Simulation summary

Task: estimate the PBEsol, harmonic result for La2Lu3Pd2Ag2 (I4/mmm) (element: La).
Answer: 1D u_rms (La, 298 K, PBEsol) 0.143 Å